Calculated properties

crystal	symmetry	system	theory	remark	result
bare Mo(110)	-	band of the C-H stretch of CH3 bonded to two Mo and Pt (the highest in wavenumber of 3 such; one mode per cell) at the reacting site after the step Pt(MeCp)Me3 → Pt(MeCp)Me2* + Me*, 1.1 nm² cell	r²SCAN+rVV10	other bonds also changed, which the equation doesn't show; the product may have lower forms	average length of the bonds undergoing the stretching vibration 1.096 Å; Cartesian interatomic force constant along the bond 29.8 eV/Å²
magnesium oxide MgO	Fm-3m, No. 225	N–N complex (NO–NO), charge +3, spin 1/2, about C2v symmetry, nucleus: N with 1 N at 1.19 Å and 6 Mg at 2.17 to 2.54 Å, part of the defect and with the most spin	r²SCAN on HSE06 geometries	-	quadrupolar coupling constant CQ for nitrogen-14 3.44 MHz; spin density integrated over the atom's Voronoi cell 0.449 electrons
3C-SiC	-	H–N complex (H_i–N_C), 3C polytype, charge 0, C2v symmetry, local vibrational mode: the highest of 4	DFT-r2SCAN	-	harm. freq. 1650 cm⁻¹; harmonic wavenumber with deuterium substituted for the hydrogen atom of the defect 1196 cm⁻¹
MgO (rock salt) with 4 of Mg substituted by Sc plus 2 Mg-site vacancies in 16 formula units	-	energetically most favorable arrangement found, stress-free cell (C2/m)	DFT-PBEsol	not checked against measurements	softest optical mode frequency at Γ (30 atoms per cell, LO-TO splitting not included) 174 cm⁻¹; highest long-wavelength optical phonon frequency (30-atom cell, no longitudinal-transverse splitting) 663 cm⁻¹
gas-phase metathesis reaction Sc(N(CH3)2)3 + Si2H6 ⟶ ScH(N(CH3)2)2 + CH3N(CH3)SiH2SiH3	-	-	ωB97M-V//ωB97X-D3(BJ)	-	Eckart tunneling correction factor for the highest transition state at 100 °C 1; Eckart tunneling correction factor for the highest transition state at 200 °C 1; Eckart tunneling correction factor for the highest transition state at 300 °C 1; Eckart tunneling correction factor for the highest transition state at 400 °C 1
Si vacancy near the Si/Si0.75Ge0.25(001) interface, with the Si pseudomorphic	-	2.1 Å from the interface 1 plane, in Si0.75Ge0.25, coordinated to 4 Si	DFT-HSE06	one site in one model; one charge is only metastable; a nearby site is lower; a lower state of another sort isn't counted; this method missed its lab check	position of the vertical +2 → +1 level above the top of the valence band of Si0.75Ge0.25 0.00 eV; ionic relaxation energy in charge state +1 after a vertical transition from charge state +2 0.12 eV; total mass-weighted displacement, +2/+1 4.3 amu^½ Å
low-cristobalite SiO2(101) carrying 4.9 single (Q³) SiOH groups per 100 Å²	-	reaction Y-O-H* + ZnEt2 → Y-O-ZnEt* + C2H6 (next cycle's ligand exchange; following O-H* + YCp3 → O-Y(C5H5)2* + CpH and then O-Y(C5H5)2* + H2O → O-Y(C5H5)(OH)* + CpH and then O-Y(C5H5)(OH)* + H2O → O-Y(OH)2* + CpH; the grafted Y is bonded to three O and one OH of the surface), 1.63 nm² supercell	RPBE//r²SCAN+rVV10	not checked against measurements; a surface group had already gained or lost an atom, unlike in the equation; the reference surface relaxed to a lower form; the starting fragment isn't quite the equation's	E_ads before reaction (negative = bound) 0.26 eV; overall reaction energy ΔE (isolated reactants → isolated products) -0.72 eV; ΔE (separated reactants → adsorbed products, before desorption) -0.47 eV; desorption energy of the gaseous byproduct -0.25 eV
vitreous AlN	-	reaction Al-N + CH3OH → Al-OCH3 + H-N of one molecule with one Al-N bond, one typical reaction site, bond length 1.92 Å, first shell of the attacked Al: 4 N, of the leaving N: 4 Al at 102°, 106° and 124° to the bond	PBE0-D3(BJ) on r²SCAN+rVV10 geometries	a learned potential made the glass; the molecule falls apart with no barrier; the attacked bond doesn't fully break	computed Γ-point band gap of the product supercell 4.71 eV
VN	P-6m2	interstitial Cr	optB86b-vdW on r²SCAN geometries	not checked against measurements	heat of solution of Cr from bulk chromium 8.53 eV
interstitial oxygen in amorphous indium gallium zinc oxide (In:Ga:Zn = 2:1:2)	-	site hosting a peroxide (O₂²⁻) unit at defect charge 0, one O lying 1.94 and 1.95 Å from two Zn, the other 1.90 Å from Ga and 2.10 Å from Zn, electron chemical potential at the CBM, ½O2 reference state	HSE06 (relaxed in HSE06)	a learned potential made the glass; not checked against measurements, and a related check on crystals missed; one site in one model; includes a lasting rearrangement of the glass	formation energy in charge state -2 -0.75 eV
amorphous In-Zn oxide (In:Zn = 1:5)	-	O atom (bonded to 4 Zn; 2.97 Å from the defect) at an O vacancy holding one H (charge -1; as H on metal; the missing O was bonded to 1 In and 3 Zn; nearest metals Zn at 1.9 Å, Zn at 2.0 Å, Zn at 2.1 Å, In at 2.6 Å and Zn at 3.1 Å)	DFT-r2SCAN	such values missed their lab check; a learned potential made the glass; metals trap two of the electrons, and in HSE06 such forms are almost never as stable as charge +1	C_Q(¹⁷O) -1.84 MHz; electric-field-gradient (EFG) asymmetry η 0.47
amorphous indium gallium oxide with an atomic In:Ga ratio of 1:2	-	O atom (bonded to 1 In and 2 Ga; 3.44 Å from the defect) at interstitial H (charge -1; as a hydroxyl; nearest metals Ga at 2.4 Å, Ga at 2.5 Å, Ga at 2.5 Å, In at 2.9 Å and Ga at 3.2 Å)	DFT-r2SCAN	not checked against measurements; a learned potential made the glass; metals trap two of the electrons, and in HSE06 such forms are almost never as stable as charge +1; without the cell's charged background, about 0.2 eV higher per unit of positive charge; with the core hole its sign may differ	initial-state O 1s core-level binding energy shift relative to the O average in the defect-free film -0.07 eV; initial-state contribution to the O 1s binding energy shift, referenced to the same atom with no defect present -0.41 eV